Simulation summary

Q: What does r2SCAN+rVV10 give for a Si atom (bonded to 2 F, and to O of the surface) of intact adsorbed SiF2 on amorphous HfO2 with 6.7 OH per nm² (coverage 0.84 per nm²) (remark: one small patch, and a learned potential made the glass)?
A: The smallest bonded Si–F distance is 1.66 Å, the largest bonded Si–F distance is 1.72 Å, the Si–O(surf) bond length is 1.79 Å and the z − z(top heavy atom of the adsorbate-free surface) is 1.6 Å.